Simulation summary

Pb2Ge8SeS3Te6 (Cm) by PET-OMAD-S (machine-learned potential) → highest zone-center phonon frequency of the computed cell 249.7 cm⁻¹, ΔH_mix relative to PbGe4S2Te3 (Cm) and PbGe4Se2Te3 (Cm) -0.460 meV per atom
CaHf3Pd12 (P4/mmm), zirconium at the hafnium position (Zr_Hf) (site 1 of 2), 1 out of 6 by PET-OMat-S (machine-learned potential) → substitution energy 0.21 eV
V2CrS4Se2 (P3m1), bromine at the selenium position (Br_Se) (site 2 of 2), 1 out of 8 by BEEF-vdW (remark: doubtful: the moment doesn't fit the electron count, so bands are partly filled on this k-mesh) → total spin moment m_s of the cell 10.37 μ_B, largest atomic spin magnetic moment 1.567 μ_B
FeGe2, (100)-oriented film, ~9 Å thick, outermost Ge replaced by Pb by GGA-PBEsol → average nearest-neighbor distance 2.480 Å, separation of the outermost nuclei along the surface normal 8.774 Å, distance from a substituted site to the nearest host atom in the film 2.701 Å
CuSbS2 (P-1), cobalt at the copper position (Co_Cu) (2-fold site), 1 out of 8 by r²SCAN → a 4.910 Å, b-axis length 6.407 Å, unit-cell parameter c 12.14 Å, mean dopant-site bond length (CN = 2) 2.238 Å, per-atom volume change ΔV/V_0 -3.269 %
USi (Pnma), (010)-oriented surface, 5.2 Å thick film by GGA-PBEsol → E_vac − E_F 3.75 eV
TiNb (Pm-3m), (110)-oriented surface, 9.1 Å thick film by GGA-PBEsol → γ_surf 2.04 J m⁻²
PdNi2 (P-3m1), (10-10)-oriented surface, 9.0 Å thick film by DFT-LDA → average DOS within approximately ±0.2 eV of the Fermi level 1.811 states/eV per atom, spin polarisation of the electronic states near the Fermi level -70.96 %, largest atomic spin magnetic moment 0.814 μ_B
YSiTe3 (P-31m), chlorine at the tellurium position (Cl_Te), 1 out of 18 by HSE06+D3(BJ) → calculated maximum bandgap in the neighbourhood of the Fermi energy 1.289 eV, calculated energy of the lowest unoccupied state relative to the highest occupied state 0.000 eV
FeSbTe (P21/c) by PBEsol+DMFT → maximum long-time d-shell magnetic moment in the paramagnetic phase 0.072 μ_B, largest instantaneous d-shell magnetic moment 1.624 μ_B
CdHg2SeTe2 (Imm2), (100)-oriented surface, 6.8 Å thick film by HISS+SOC → calculated band-gap energy 1.54 eV
Sc3Pd2Zn7 (C2/m), neutral antisite scandium on the zinc sublattice (Sc_Zn) (site 2 of 3), vs. pure elements, 36 atoms/cell by GGA-PBEsol → energy of formation 0.32 eV
SrTa2O6, (010) film, about 8 Å thick (on the ordered crystal's own axes), with V for the outermost Ta by r²SCAN → calculated E_g^dir 2.909 eV
Ca2Pd4InSn (P-3m1), (10-10)-oriented surface, 3.9 Å thick film by r²SCAN+SOC → calculated band-gap energy 0.00 eV
V2NbTa2C5 (I4/mmm) by PET-OMat-S (machine-learned potential) (remark: without LO-TO splitting) → maximum zone-center phonon frequency (no LO-TO splitting) 710 cm⁻¹
SrMg4 (I4/m) by PET-OMAD-S (machine-learned potential) → polycrystalline shear modulus in the Voigt-Reuss-Hill approximation 13.14 GPa, polycrystalline Young's modulus (Hill) 33.54 GPa, stiffness matrix element C11 43.57 GPa, stiffness matrix element C12 19.30 GPa, stiffness matrix element C13 15.17 GPa, stiffness matrix element C33 39.46 GPa